Calculated properties

According to HSE06, Ge7C9 (P3m1) has a calculated bandgap energy of 0.24 eV. According to Stillinger-Weber (force field), Zn8S6SeTe (R3m) has an elastic stiffness constant C44 of 25.23 GPa, a Poisson's ratio (Voigt–Reuss–Hill average) of 0.351, an isotropic aggregate VP of 5.673 km/s, a polycrystalline shear wave velocity of 2.718 km/s and a Debye temperature from elastic constants of 327.4 K. According to HSE06+D3(BJ), BiSb3S6 (Pm) has a calculated minimum direct band gap of 0.977 eV. At the WC level, Si2GeP4 (Imma) shows a DOS near EF (about ±0.4 eV) of 0.404 states/eV per atom and a mixing enthalpy with respect to Fd-3m Ge3P4 and Fd-3m Si3P4 of 23.43 meV/atom. At the WC level, SnSrO3 (Pm-3m) (at 10 GPa) shows a calculated bandgap energy of 2.06 eV. Experiment gives SnSrO3 (Pnma) at ambient pressure a band gap of 4.16 eV. At the PBEsol level, Cu2AuPtPd (Cm) (at 2.5 GPa) shows a frequency of the lowest Γ-point optical mode (negative values denote imaginary frequencies) of 103.1 cm⁻¹. At the PBEsol level, PtMgO3 (Cmcm) (remark: without LO-TO splitting) shows a highest optical phonon frequency at Γ of 700 cm⁻¹. According to HSE06, Zn3Hg2Cd3S8 (P3m1) ((0001)-plane biaxial strain: -1%) has a calculated bandgap energy of 1.58 eV.